Calculated properties

PBEsol gives tetragonal Li3AgPb4Te4F4 [I-42m] an energy of mixing from AgPbTeF and LiPbTeF in the P4/nmm structure of -4.846 meV/atom.